Crystal & Space group & Theory & Enthalpy of formation [eV/atom] \\
\hline
Bi$_5$La$_3$Mg & P6$_3$/mcm & r2SCAN meta-GGA & -0.9 \\